Simulation summary

Ge2SeTe, sheet; SG4 (remark: doubtful); ionization energy 3.9 eV
PbFAt [P4/nmm, No. 129], two-dimensional (2D) nanosheet, 2-layer-thick film; r2SCAN+rVV10; ionization energy 6.2 eV